Simulation summary

7-cation-layer α-Al2O3(0001) slab (corundum, R-3c) in vacuum, indexed on a 4.8 × 4.8 × 13.0 Å cell, 2×2 cell, bare, doped with 1 Ga for Al per 78 Å² cell, dopants in the second cation layer | r²SCAN+rVV10 (remark: not checked against measurements) | layer-resolved mean bond-vector change on doping, cation layer 7 from the dopant side: 0.00 Å